Simulation summary

## KLiMgS2 (space group I-4m2)
GGA-PBEsol results
reciprocal of the direction-averaged inverse hole effective mass: 1.127 m_0
isotropic shear modulus μ (Hill approximation): 11.54 GPa
VRH-averaged elastic modulus E: 30.39 GPa
C11: 70.46 GPa
C12: 8.69 GPa

## HfNi5 (space group Cmmm)
TASK results
remark: doubtful: the average over energy may be far from the value at the Fermi level itself, and can even change the other way
D(E) averaged from about 0.2 eV below to about 0.2 eV above E$_F$: 0.919 states/eV per atom

## Mg3Sc3Zn2Al (space group P-62m), on the lattice of Mg3Y3Zn2Al
HSEsol results
D(E) averaged from about 0.2 eV below to about 0.2 eV above E$_F$: 0.414 states/eV per atom

## FePt$_4$Ni$_4$ (space group I4/mmm)
HSE results
magnetization M: 0.97 Bohr magnetons per atom

## chalcopyrite magnesium silicon diphosphide, at 0.5 GPa
r²SCAN results
unit-cell edge length a: 5.705 Å
c: 10.15 Å
crystal density: 2.299 g/cm^3
average nearest-neighbor distance ⟨d$_{NN}$⟩: 2.318 Å
shortest bond length from Mg to its first coordination sphere: 2.536 Å
largest Mg–ligand distance in the first coordination shell: 2.536 Å
experimental value: MgSiP2 (chalcopyrite, I-42d) at ambient pressure: a = 5.718 Å (298 K), density 2.296 g/cm³ (X-ray)

## antimony(III) bromide (SbBr$_3$) (space group P$\bar{1}$)
PBEsol+D3(BJ) results
remark: doubtful
wavenumber of the lowest-lying optical phonon at the Brillouin zone centre (negative if imaginary): 33.02 cm-1

## Ag$_2$SnSe$_2$Te (space group Cmc2$_1$)
GGA-PBEsol results
remark: without LO-TO splitting
ω$_{max}$(Γ): 233 cm-1

## TaWTi$_2$C$_4$ (space group R3m)
HSE results
calculated energy gap: 0.00 eV